Computed values

Compound & Symmetry & System & Theory & Remark & Result \\
\hline
Mo monomer on W(110) with a quarter of the first-layer atoms replaced by Zn & - & - & r2SCAN+rVV10 & this method missed its lab check on metal adatoms; the added element's arrangement is assumed & adsorption energy from the free atom (negative if bound) -5.139 eV \\
clean (111) facet of Cu & - & diethyl sulfide adsorbed, surface cell area 0.88 nm², p = 10 Pa & transition-state theory on r2SCAN+rVV10 & - & log10 of the equilibrium fractional coverage by the intact molecule, ignoring reactions (250 °C) -1.0 \\
(11-24) twin boundary of WC (WC structure) & - & - & r2SCAN meta-GGA & a lower structure may exist & radius of the largest interstitial hole, to the nearest nucleus 1.84 Å \\
monoclinic HfO2 & P21/c & Al on Hf's site next to a vacancy of O, charge 0, spin 1/2, on the O site with 3 Hf at a mean 2.08 Å, about C1 symmetry, nucleus: Al with 5 O at 1.84 to 2.05 Å, part of the defect, 4.31 Å from the atom with the most spin & r2SCAN on HSE06 geometries & - & quadrupole coupling eQVzz/h of ²⁷Al 8.39 MHz; net spin on the atom (in its Voronoi cell) 0.064 electrons \\